With PBEsol, we obtain for an isolated sheet of SbNbTe4 (in-plane uniaxial ε = +2%, ⊥ shortest lattice translation) an in-plane strain perpendicular to the loading direction of -0.589 %.
Calculations on ordered Ge0.5Si0.5O2 (Cmmm, orthorhombic) (-1% [100] uniaxial strain) with MACE-MPA-0+D3(BJ) (machine-learned potential) yield an E_strained − E_unstrained of 1.338 meV per atom and a uniaxial stress σ (positive in tension) of -4.936 GPa.